First-principles data

At the DFT (r2SCAN) level, TiPtCu2 (P21/m, monoclinic) shows a g(EF) of 0.65 per eV per atom. According to DFT (r2SCAN), orthorhombic CoSe2 (Pnnm) has a g(EF) of 0.28 per eV per atom. According to r2SCAN+rVV10, cubic Yb4As3 has a g(EF) of 2.07 per eV per atom. According to DFT (r2SCAN), Na5IrO6 (C2/m, monoclinic) has a g(EF) of 0.41 per eV per atom. At the DFT (r2SCAN) level, Ti6GeSi2 (P-62m, hexagonal) shows a g(EF) of 0.57 per eV per atom. According to DFT (r2SCAN), Sc6RuAl3 (P21/m, monoclinic) has a g(EF) of 0.57 per eV per atom. At the DFT (r2SCAN) level, Tb4FeGa12 (Im-3m, cubic) shows a g(EF) of 0.25 per eV per atom. At the DFT (r2SCAN) level, YNi9Zn2 (R-3m, rhombohedral) shows a g(EF) of 0.72 per eV per atom. At the DFT (r2SCAN) level, Y3AgIn3 (C2/m, monoclinic) shows a g(EF) of 0.59 per eV per atom. At the DFT (r2SCAN) level, ZnPtSbO6 (P-31c, trigonal) shows a g(EF) of 0.34 per eV per atom. At the DFT (r2SCAN) level, Ti3Pd2Pt (P4/mmm, tetragonal) shows a g(EF) of 0.73 per eV per atom. At the DFT (r2SCAN) level, TlCuSe2 (I-42d) shows a g(EF) of 0.026 per eV per atom. At the r2SCAN+rVV10 level, Nb3Te5 (P1) shows a g(EF) of 0.21 per eV per atom. At the DFT (r2SCAN) level, Co2Ni (Immm, orthorhombic) shows a g(EF) of 1.06 per eV per atom. At the DFT (r2SCAN) level, Hf2Co3Ni4 (Fmmm, orthorhombic) shows a g(EF) of 0.70 per eV per atom. According to DFT (r2SCAN), MnPtZn2 (Pmmn, orthorhombic) has a g(EF) of 0.28 per eV per atom. At the DFT (r2SCAN) level, VMnRuPt (Pmmm, orthorhombic) shows a g(EF) of 1.04 per eV per atom. At the DFT (r2SCAN) level, Sc4PdAu2Zn (R-3m, rhombohedral) shows a g(EF) of 0.59 per eV per atom. At the DFT (r2SCAN) level, Ca2Co5C4 (Fmmm) shows a g(EF) of 0.41 per eV per atom. At the r2SCAN+U level, SrV7O12 (C2/m, monoclinic) shows a g(EF) of 0.17 per eV per atom. According to DFT (r2SCAN), V12PtGe3 (Pmmm, orthorhombic) has a g(EF) of 1.03 per eV per atom. According to DFT (r2SCAN), La2Zn3Ge (Fmmm) has a g(EF) of 0.56 per eV per atom. According to r2SCAN+rVV10, YBi3 (Pmm2) has a g(EF) of 0.079 per eV per atom. At the DFT (r2SCAN) level, Mg6AgZn (I4/mmm, tetragonal) shows a g(EF) of 0.30 per eV per atom.